Simulation summary

crystal, theory, result
CpH adsorbed on Mo/N-terminated β-Mo2N(001), rev-vdW-DF2, zero-point energy change on adsorption -0.02 eV; net Bader charge on the adsorbate -0.93 e; work function change on adsorption (one adsorbate per 1.08 nm²) -0.28 eV; highest harmonic wavenumber of the adsorbate 3056 cm-1
cyclo[CH₂CH₂CH₂CH₂CHCH](ads) on W(110), rev-vdW-DF2, zero-point energy change on adsorption -0.09 eV; net Bader charge on the adsorbate -0.81 e; work function change on adsorption (one adsorbate per 1.14 nm²) -0.90 eV; highest harmonic wavenumber of the adsorbate 2979 cm-1